First-principles data

tetragonal GaZn$_{2}$CuTe$_{4}$ (I-42m, No. 121) by hybrid DFT (HSE06) -> theoretical minimum direct energy gap 1.690 eV
Ba2LaSbO6 (C2/m) by DD-RSH-CAM -> theoretical minimum direct energy gap 7.278 eV
rhombohedral S (R-3) by rVV10 -> theoretical minimum direct energy gap 1.840 eV
trigonal AlGa$_{2}$As$_{3}$ (P3m1, No. 156), at 1 GPa by LDA (VWN) -> theoretical minimum direct energy gap 0.652 eV
triclinic MoLuO$_{4}$Cl (P-1, No. 2), -1% biaxial strain in the (001) plane by r2SCAN+SOC -> theoretical minimum direct energy gap 3.527 eV
orthorhombic NbInTlNaTe$_{4}$ (I222, No. 23) by TASK -> theoretical minimum direct energy gap 1.506 eV
trigonal CdPbSSe (P3m1, No. 156), on the lattice of PbHgSSe by hybrid DFT (HSE06) -> theoretical minimum direct energy gap 2.123 eV
tetragonal Ca$_{2}$Rb$_{2}$PAs (P4mm, No. 99) by DFT-LDA -> theoretical minimum direct energy gap 1.653 eV
tetragonal lead(IV) chloride (I-42m, No. 121), at 1.5 GPa by sX-LDA -> theoretical minimum direct energy gap 2.392 eV
Cd3Zn4O7 (R3m) by HSEsol+SOC -> theoretical minimum direct energy gap 1.195 eV
tetragonal Sn$_{2}$In$_{4}$TeS (I-4, No. 82) by hybrid DFT (HSE06) -> theoretical minimum direct energy gap 0.175 eV
triclinic LaAsS$_{2}$ (P1, No. 1), on the lattice of ScAsS2 by DFT (r2SCAN) -> theoretical minimum direct energy gap 0.329 eV
AlGa₄LuP₆ (P3m1) by DFT (r2SCAN) -> theoretical minimum direct energy gap 1.960 eV
YCuOSe (P4/nmm), at 7.5 GPa by DFT (r2SCAN) -> theoretical minimum direct energy gap 2.124 eV [expt.: YCuOSe (P4/nmm) at ambient pressure: optical gap = 2.58 eV (polycrystal, bulk sample)]
tetragonal ordered Hf$_{0.5}$Ti$_{0.5}$O$_{2}$ (I4$_{1}$/amd, No. 141), on the lattice of HfSiO4 by DFT (PBEsol) -> theoretical minimum direct energy gap 4.005 eV
trigonal CaSr$_{2}$O$_{3}$ (P-3m1, No. 164) by QSGW -> theoretical minimum direct energy gap 6.927 eV
BaYTe₂F (P4/mmm), in the unit cell of BaYSe₂F by hybrid DFT (HSE06) -> theoretical minimum direct energy gap 1.525 eV
monoclinic MgSrPO$_{4}$F (C2/c, No. 15), on the lattice of CaMgPO4F by hybrid DFT (HSE06) -> theoretical minimum direct energy gap 7.944 eV
rhombohedral BiLiKCs (R3m, No. 160) by N12-SX -> theoretical minimum direct energy gap 0.212 eV
monoclinic V$_{6}$Pb$_{2}$BaO$_{18}$ (C2, No. 5), +1.5% shear strain between [001] and [010] by HISS -> theoretical minimum direct energy gap 4.759 eV, strain energy 0.206 meV atom⁻¹, shear stress 0.307 GPa
monoclinic ordered Cs$_{0.4}$Li$_{0.6}$H (C2/m, No. 12) by DD-r2SCANH -> theoretical minimum direct energy gap 5.432 eV
monoclinic rhodium tribromide (C2/m, No. 12) by DFT (r2SCAN) -> theoretical minimum direct energy gap 1.562 eV
hexagonal silicon carbide (P-6m2, No. 187), +0.5% uniaxial strain along [11-20] by ωB97X -> theoretical minimum direct energy gap 7.320 eV [expt.: unstrained SiC (3C, F-43m): smallest direct gap = 6.0 eV (298 K)]
monoclinic ordered Sn$_{0.125}$Ge$_{0.125}$Si$_{0.75}$ (Pm, No. 6), +0.75% shear strain between [100] and [001] by hybrid DFT (HSE06) -> theoretical minimum direct energy gap 0.657 eV